Calculations on InZnIrZr [F-43m] (+2% strain applied along the [110] axis) with DFT-r2SCAN yield a DOS within ~0.2 eV of E_F of 0.172 states/eV per atom, an average band velocity magnitude at E_F of 2.561 10⁵ m/s, a total energy per atom referenced to zero strain of 1.036 meV per atom and a uniaxial stress (tension positive) of 1.210 GPa. Calculations on CuSrSi [P-6m2] (using the SrGaSi cell parameters) with r2SCAN+D3(BJ) yield a DOS within ~0.2 eV of E_F of 0.580 states/eV per atom and an average band velocity magnitude at E_F of 5.074 10⁵ m/s. Calculations on Nb8V [I4/mmm] with DFT-HSE06 yield a DOS within ~0.2 eV of E_F of 1.169 states/eV per atom. Calculations on Al2Au2MgBa [P-3m1] with DFT-HSE06 yield a DOS within ~0.2 eV of E_F of 0.342 states/eV per atom. Calculations on Ti3C2 [R-3m] with LDA (VWN) yield a DOS within ~0.2 eV of E_F of 0.512 states/eV per atom. With mBEEF, we obtain for SnPdTi6 [Pm-3] (remark: doubtful: the average over energy may be far from the value at the Fermi level itself, and can even change the other way) a DOS within ~0.2 eV of E_F of 1.051 states/eV per atom. With DFT-PBEsol, we obtain for InY3O [Pm-3m] a DOS within ~0.2 eV of E_F of 0.550 states/eV per atom, an isotropic shear modulus μ (Hill approximation) of 52.98 GPa, a modulus of elasticity (Hill average) of 132.8 GPa, a second-order elastic constant C11 of 160.9 GPa, a second-order elastic constant C12 of 54.17 GPa and a second-order elastic constant C44 of 52.72 GPa. With M11-L, we obtain for Ag3Pt5 [Amm2] (on the lattice of Ag3Au5) a DOS within ~0.2 eV of E_F of 0.541 states/eV per atom.